Calculated properties

When the aqueous cleavage of the Ge-O bond of Ge(OH)3-OGe(OH)3 (a cluster model of GeO2) by HF2⁻ (3 further explicit waters, etchant at 1 mol/L, associative path) is calculated with B3LYP-D4/C-PCM (remark: this method missed its lab check), the Gibbs free energy at 25 °C of the upper point relative to the lower point (points taken from the ωB97M-V barrier) is 15.7 kJ mol⁻¹.

We ran B3LYP-D4/C-PCM on the reaction in water of the H$_2$F$_3$⁻ anion with the silicon nitride model compound Si(NHSiH$_3$)(NH$_2$)$_2$-NH$_2$ to break the Si–N bond (explicit solvation by 3 further H2O, 1 mol dm⁻³ etchant, by an associative mechanism) (remark: this method missed its lab check; ωB97M-V's Si-N barriers are far below those from measured etch rates) and found that its Gibbs free energy at 25 °C of the upper point relative to the lower point (points taken from the ωB97M-V barrier) is 19.7 kJ mol⁻¹.

We ran B3LYP-D4/C-PCM on the B-O hydrolysis step in the dissolution of borosilicate glass by liquid water (cluster model B(OH)$_2$-OSi(OH)$_3$) (no further explicit waters, etchant at 1 mol/L, direct path with no adduct) (remark: this method missed its lab check) and found that its Gibbs free energy at 25 °C of the upper point relative to the lower point (points taken from the ωB97M-V barrier) is 136.6 kJ mol⁻¹.

When H$_2$O$_2$/HCl oxidation of the Si-H bond in the SiGe cluster model Si(GeH$_3$)$_3$-H, in water (3 additional explicit water molecules, 1 M preassociated etchant, single-step oxidation) is calculated with B3LYP-D4/C-PCM (remark: this method missed its lab check), the Gibbs free energy at 25 °C of the upper point relative to the lower point (points taken from the ωB97M-V barrier) is 111.8 kJ mol⁻¹.

We ran B3LYP-D4/C-PCM on water attack on the Ge-H bond of the Ge(GeH$_3$)$_3$-H cluster (model for Ge), aided by NH$_3$, in aqueous solution (explicit solvation by 3 extra waters, 1 molar etchant, direct channel, not via an adduct) (remark: this method missed its lab check; ωB97M-V's barriers for Ge and SiGe are far above those from measured etch rates) and found that its Gibbs free energy at 25 °C of the upper point relative to the lower point (points taken from the ωB97M-V barrier) is 144.3 kJ mol⁻¹.

When the cleavage of the Zr–O bond by aqueous HF$_2$⁻ in the Zr(OH)$_3$-OZr(OH)$_3$ cluster model of ZrO$_2$ (explicit solvation by 4 further H2O, 1 mol dm⁻³ etchant, mechanism in which the metal first coordinates the new ligand) is calculated with B3LYP-D4/C-PCM (remark: this method missed its lab check; the metal has fewer neighbors than in many solids, so may react far more easily than its film; the metal may hold too few waters; ωB97M-V's barriers on metals are below measured ones; forms with a further bridge, which can be much lower, were left out), the Gibbs free energy at 25 °C of the upper point relative to the lower point (points taken from the ωB97M-V barrier) is 58.5 kJ mol⁻¹.

When the aqueous cleavage of the Ge-Ge bond of GeH-Ge at a corner of a ten-atom cage cut from germanium and capped with H, as on a (111) face (a cluster model of germanium) by F⁻ (explicit solvation by 3 extra waters, 1 molar etchant, direct channel, not via an adduct) is calculated with B3LYP-D4/C-PCM (remark: this method missed its lab check; ωB97M-V's barriers for Ge and SiGe are far above those from measured etch rates), the Gibbs free energy at 25 °C of the upper point relative to the lower point (points taken from the ωB97M-V barrier) is 171.2 kJ mol⁻¹.

When the aqueous cleavage of the Si-H bond of Si-H on the dimer of a nine-atom cage cut from Si(100) and capped with H (a cluster model of silicon) by OH⁻ with N(CH3)4⁺ (3 extra explicit H2O, [preassociated etchant] = 1 M, associative mechanism) is calculated with B3LYP-D4/C-PCM (remark: this method missed its lab check), the Gibbs free energy at 25 °C of the upper point relative to the lower point (points taken from the ωB97M-V barrier) is 80.7 kJ mol⁻¹.

We ran B3LYP-D4/C-PCM on the aqueous cleavage of the Ti-O bond of Ti(OH)3-OTi(OH)3 (a cluster model of TiO2) by HF2⁻ (3 further explicit waters, etchant at 1 mol/L, a path on which the metal first binds the new group) (remark: this method missed its lab check; the metal has fewer neighbors than in many solids, so may react far more easily than its film; the metal may hold too few waters; ωB97M-V's barriers on metals are below measured ones; forms with a further bridge, which can be much lower, were left out) and found that its Gibbs free energy at 25 °C of the upper point relative to the lower point (points taken from the ωB97M-V barrier) is 50.3 kJ mol⁻¹.

We ran B3LYP-D4/C-PCM on the aqueous oxidation of the Si-H bond of SiH3-H by H2O2 with F⁻ (3 further explicit waters, etchant at 1 mol/L, its parts already together, multistep oxidation) (remark: this method missed its lab check) and found that its Gibbs free energy at 25 °C of the upper point relative to the lower point (points taken from the ωB97M-V barrier) is 119.6 kJ mol⁻¹.

We ran B3LYP-D4/C-PCM on water attack on the Ge-H bond of the GeH$_2$(GeH$_3$)-H cluster (model for Ge), aided by H$_3$PO$_4$, in aqueous solution (explicit solvation by 3 extra waters, 1 molar etchant, direct channel, not via an adduct) (remark: this method missed its lab check; ωB97M-V's barriers for Ge and SiGe are far above those from measured etch rates) and found that its Gibbs free energy at 25 °C of the upper point relative to the lower point (points taken from the ωB97M-V barrier) is 145.4 kJ mol⁻¹.

We ran B3LYP-D4/C-PCM on H$_3$O⁺-promoted acid hydrolysis of the Si–N bond at the Si(NH$_2$)$_2$-NH unit of the silicon nitride model ring Si(NH$_2$)$_2$NH(SiH$_2$NH)$_3$ in water (explicit solvation by 3 further H2O, 1 mol dm⁻³ etchant, by an associative mechanism) (remark: this method missed its lab check; probably overstates the barrier, as another protonated group would leave first; ωB97M-V's Si-N barriers are far below those from measured etch rates) and found that its Gibbs free energy at 25 °C of the upper point relative to the lower point (points taken from the ωB97M-V barrier) is 70.2 kJ mol⁻¹.